{"compound": "GaIn₃Cd₂S₈", "space_group": "C2", "method": "PBE0", "remark": "doubtful: it includes the strain energy of another functional's geometry", "energy relative to the composition-weighted average of CdIn₂S₄ and CdGa₂S₄ in their Ama2 forms [meV/atom]": 5.590}
{"compound": "CdInGaS4", "space_group": "Ama2", "method": "DFT (LDA)", "remark": "doubtful: it includes the strain energy of another functional's geometry", "energy relative to the composition-weighted average of CdIn₂S₄ and CdGa₂S₄ in their Ama2 forms [meV/atom]": -16.76}